First-principles data

We ran r2SCAN+rVV10 on pseudomorphic Nb on Al(111) (1 monolayer) and found that its work function Φ is 5.55 eV, its minimum first-layer–substrate Al distance is 2.81 Å, its size of the outermost atomic layer's Hirshfeld spin moment, per atom is 0.00 μB and its first moment of the top layer's d-projected DOS relative to EF is 0.77 eV.
When interstitial Mo in HfO2 (space group P42/nmc) is calculated with HSE06 (remark: a lower state may be missing; this method missed its lab check on levels), the PL FWHM (300 K, electron capture, initial charge +3) is 0.65 eV.
When an O atom (neighbours In at 2.09 Å (which has 5 O), In at 2.15 Å (5 O), In at 2.31 Å (5 O), In at 2.51 Å (5 O); 2.47 Å from the defect) at an O vacancy (charge +2; the missing O was bonded to 4 In; nearest metals In at 2.2 Å, In at 2.5 Å, In at 2.6 Å, In at 2.6 Å and In at 3.7 Å) in amorphous mixed oxide of indium, gallium and zinc in the atomic proportions 10:1:1 is calculated with LAK on r2SCAN geometries (remark: such values missed their lab check; a learned potential made the glass), the ¹⁷O C_Q is -3.69 MHz and the ηQ is 0.78.
When amorphous In-Ga-Zn oxide (In:Ga:Zn = 2:3:1) (defect-free, quenched sample 2) is calculated with LAK ΔSCF on r2SCAN geometries (remark: such values missed their lab check; a learned potential made the glass), the change in the mean O 1s − In 3d binding energy difference relative to crystalline In₂O₃ is 0.04 eV, the Δ[EB(O 1s) − EB(Ga 2p)] (mean binding energies, relative to crystalline β-Ga₂O₃) is -0.19 eV and the change in the mean O 1s − Zn 2p binding energy difference relative to crystalline ZnO is -0.47 eV.
When Sb replacing Ga (SbGa) in InGaZnO₄ (indium gallium zinc oxide) (space group P2/m, monoclinic) (Ga and Zn ordered in rows, charge +1, spin 1/2, about Cs symmetry, nucleus: Ga with 5 O at 1.85 to 2.24 Å, 3.43 Å from the atom with the most spin, mean of 2 alike) is calculated with DD-PBE0 on HSE06 geometries (remark: this charge is never the stable one; the sign means little, as η is near 1), the ⁶⁹Ga quadrupole coupling constant is -14.9 MHz.
We ran PW6B95-D3(BJ) on a saddle from the learned potential OrbMol-v2 on the gas-phase reaction between CrO₂Cl₂ and SiH₂ yielding the insertion product CrO₂(SiH₂Cl)Cl (remark: not checked against measurements; DFT didn't confirm this saddle) and found that its electronic energy of the transition structure in step 1 of the 2-step singlet mechanism referenced to the isolated reactants is -97.5 kJ/mol and its electronic energy of the transition structure in step 2 of the 2-step singlet mechanism referenced to the isolated reactants is -240.5 kJ/mol.
We ran rev-vdW-DF2 on the reaction Si3H8* + Br* → SiH3SiH2SiH2* + HBr* on Si-terminated ZrSi2(021) (axes c < a < b) (remark: this method missed its lab check; a pose with a barely broken bond is lower) and found that its barrier height from the separately adsorbed reactants is 1.79 eV.
When HN(CH₃)₂ adsorbed at the (011) face of PtSi with Si termination (axis convention b < a < c) is calculated with rev-vdW-DF2 (remark: this method missed its lab check), the adsorption energy E_ads (negative = bound) is -1.67 eV and the formation energy relative to CH₄(g), NH₃(g) and H₂(g) is 0.22 eV.
We ran rev-vdW-DF2 on the cyclic fragment cyclo[CH(SiCl)CHCHCHCH] adsorbed on Si-terminated MoSi₂(112) in its tetragonal form (remark: the surface itself rearranges) and found that its shortest bond between an Si atom of the adsorbate and an Si atom of the surface is 2.35 Å, its d(Si_ads–Mo_surf), shortest is 2.56 Å, its d(C_ads–Si_surf), shortest is 1.95 Å, its Cl-Si bond length of the adsorbed species is 2.12 Å, its Si-C bond length of the adsorbed species is 1.93 Å and its maximum C–C bond distance in the adsorbate is 1.56 Å.
We ran PBE0-D3(BJ)//ωB97X-D3(BJ) on the reactant complex of the gas-phase abstraction Cu(dmap)2 + H → Cu(CH3N(CH3)CHCH(CH3)O)(dmap) + H2 (singlet; dmap: 1-dimethylamino-2-propoxide) (remark: not checked against measurements) and found that its enthalpy minus the summed enthalpies of the isolated reactants, all at 298 K is -61.7 kJ/mol.
When the gas-phase dissociative electron attachment e⁻ + FeOF → FeF⁻ + O is calculated with ωB97M-V//ωB97X-D3(BJ) (remark: not checked against measurements; unsure, as CCSD(T) disagrees; a ground state's spin is unsure), the reaction threshold energy from thermochemistry at 0 K is 2.70 eV.
When MoOCl4 adsorbed on a full inhibitor layer of aniline (bound by aniline → C6H6N* + ½ H2; 4.5 per nm²), less one molecule per cell, on pristine TiN(100) (1.78 nm² cell, gas at 10 Pa) is calculated with transition-state theory on optB88-vdW//r2SCAN+rVV10 (remark: not checked against measurements; with estimated vibrations), the lg θeq for molecular adsorption at 400 °C, with no reactions considered is 0.0.